First-principles data

cubic diamond (C), point defect Al_C, charge 0, spin 1/2, about C3v symmetry, nucleus: Al with 4 C at 1.77 to 1.84 Å, part of the defect, 1.84 Å from the atom with the most spin / r2SCAN on HSE06 geometries / ²⁷Al CQ: 18.4 MHz / Voronoi spin population of the atom: 0.051 electrons